Calculated properties

MgYAuGa in F-43m was studied in PET-MAD-S 1.6 (machine-learned potential), where its formation enthalpy equals -0.66 eV/atom.
2H-CuYO2 (+1% biaxial strain in the (0001) plane) was studied in QSGW, where its calculated Eg^dir equals 5.277 eV.
Within SevenNet-l3i5 (machine-learned potential), MgLaNi2P2 in P-3m1 is found to have a Hill shear modulus of 48.29 GPa, a Young's modulus E in the Hill approximation of 128.8 GPa, an elastic tensor component C11 of 218.3 GPa, an elastic tensor component C12 of 101.2 GPa, an elastic tensor component C13 of 98.88 GPa and an elastic tensor component C33 of 148.2 GPa.
ScLuRb2S4 in P2/m was studied in DFT-PBEsol, where its volume equals 24.4 Å^3/atom.
Within PET-OMat-S (machine-learned potential), AgMgRbTe2 in I-4m2 (+1% uniaxial strain along [001]) is found to have an E_strain of 0.256 meV per atom and an applied uniaxial stress (σ > 0 for tension) of 0.247 GPa.
Within DFT-PBEsol, ZnNaSeH in R-3m (+1.5% biaxial strain in the (11-20) plane, other dimensions held) is found to have a calculated Eg^dir of 1.970 eV.
Within DFT-r2SCAN, Al4ZnAs4S in R3m (+2.4% biaxial strain in the (0001) plane) is found to have a lattice parameter along the a axis of 4.083 Å, a c lattice constant of 48.01 Å, a ρ of 3.631 g/cm3, a nearest-neighbor distance averaged over all atoms of 2.421 Å, a shortest Al–neighbor distance in the first coordination shell of 2.283 Å and a maximum distance from Al to its first-shell neighbors of 2.483 Å.
Within DFT-PBEsol, Zn2Au2LuMg in P-3m1 is found to have an incompressibility of 96 GPa.
Within PET-OMAD-S+D3(BJ) (machine-learned potential), Ag2CaS2 in P-3m1 is found to have an incompressibility of 77 GPa.
CdNaRbTe2 in I-4m2 was studied in SevenNet-0+D3(BJ) (machine-learned potential), where its elastic tensor component C44 equals 6.20 GPa, its Hill-averaged Poisson ratio equals 0.310, its isotropic aggregate VP equals 2.480 km s⁻¹, its S-wave velocity of the polycrystalline material equals 1.302 km s⁻¹ and its Debye temperature derived from elastic moduli equals 135.2 K.
ScIr2In in Fm-3m was studied in WC+SOC, where its electronic DOS in a window of about ±0.2 eV centered on the Fermi energy equals 0.220 states/eV per atom and its ⟨vF⟩ equals 3.721 10⁵ m/s.
In2Au3As5 in R3m (on the lattice of In2Au3Sb5) was studied in rev-vdW-DF2, where its electronic DOS in a window of about ±0.2 eV centered on the Fermi energy equals 0.676 states/eV per atom.
Within r2SCAN+D3(BJ)-ATM, ZnAu2Sr in R-3m is found to have an electronic DOS in a window of about ±0.2 eV centered on the Fermi energy of 0.364 states/eV per atom and a ⟨vF⟩ of 8.545 10⁵ m/s.
pyrite-type SnO2 in Pa-3 was studied in rigid-ion Morse (force field), where its lowest q = 0 optical phonon frequency ν_opt (minus sign if imaginary) equals 129.4 1/cm.
Within DD-RSH-CAM, CaSr2S3 in P-3m1 is found to have a calculated Eg^dir of 4.701 eV.
KCsPF6 in P3m1 was studied in DFT (LDA) (remark: doubtful: it relaxed to a cell whose proportions differ from the given one's by over 8%), where its electronic DOS in a window of about ±0.2 eV centered on the Fermi energy equals 0.429 states/eV per atom.
MgHfIrTl in F-43m was studied in PBEsol+D3(BJ)-ATM, where its hole effective mass (harmonic mean over directions) equals 0.480 m_e, its Hill shear modulus equals 37.87 GPa, its Young's modulus E in the Hill approximation equals 105.0 GPa, its elastic tensor component C11 equals 163.9 GPa and its elastic tensor component C12 equals 149.4 GPa.
AlInPAs in P3m1 was studied in DFT-PBEsol (remark: doubtful), where its mean clamped-ion dielectric constant equals 10.35 and its long-wavelength refractive index n∞ averaged over polarisation directions equals 3.216.
Within DFT-HSE06, TiHfZn2O6 in R3 is found to have a formation enthalpy of -2.61 eV/atom.
MoCs2O2S2 in C2/c (-3.6% biaxial strain in the (001) plane) was studied in DFT-r2SCAN, where its volume equals 27.9 Å^3/atom.
GaInTe2 in Cm was studied in GAM (remark: doubtful: it relaxed to a cell whose proportions differ from the given one's by over 8%), where its formation enthalpy equals -0.24 eV/atom.
Mg2ZnO3 in P3m1 (at 6 GPa) was studied in PET-OMat-S (machine-learned potential), where its average lattice thermal conductivity at room temperature equals 31.36 W/(m K), its phonon thermal conductivity perpendicular to the c-axis at room temperature equals 38.90 W/(m K), its κph ∥ c at room temperature equals 16.27 W/(m K) and its average lattice thermal conductivity of the isotopically pure crystal at room temperature equals 34.00 W/(m K).
Within DFT-HSE06, Nb3LiO8 in C2/c is found to have a lowest q = 0 optical phonon frequency ν_opt (minus sign if imaginary) of 66.17 1/cm.
Ga2Li2S3Se in C2 was studied in HISS, where its lowest q = 0 optical phonon frequency ν_opt (minus sign if imaginary) equals 103.2 1/cm.
Pb2O3 in P21/c (+3% uniaxial strain along [100], other dimensions held) was studied in DFT-r2SCAN, where its lowest q = 0 optical phonon frequency ν_opt (minus sign if imaginary) equals 36.61 1/cm, its mean clamped-ion dielectric constant equals 6.479 and its long-wavelength refractive index n∞ averaged over polarisation directions equals 2.545.
Within DFT-HSE06, SnBe2GeAs4 in I-4 (+2% biaxial strain in the (001) plane) is found to have a calculated Eg^dir of 1.496 eV, an E_strain of 6.942 meV per atom and an avg. in-plane stress (+ = tension) of 2.589 GPa.
Within MS-B86bl, Al3Rh in P63/mmc (remark: doubtful: it includes the strain energy of another functional's geometry) is found to have a formation enthalpy of -0.67 eV/atom.
Within DFT-r2SCAN, Au5Cr in P4/mmm (remark: not the ground state) is found to have a magnetic moment of 0.68 μB/atom.
ZrAlSb2 in Amm2 was studied in DFT-r2SCAN, where its volume equals 23.0 Å^3/atom.
Cd3Zn3S2Te4 in P3m1 (+1.12% shear strain between [1-100] and [0001]) was studied in PET-OMAD-S (machine-learned potential), where its E_strain equals 0.180 meV per atom and its σ_shear equals 0.184 GPa.
Within DFT-PBEsol, Zn2HfMg in Fm-3m (on the lattice of MgTiZn2) is found to have an electron-phonon interaction constant lambda of 0.174 and an electron mean free path at room temperature of 17.91 nm.
Within DFT-PBEsol, SrBaI4 in R-3m is found to have a maximum zone-centre vibrational frequency of the computational cell of 96.20 1/cm.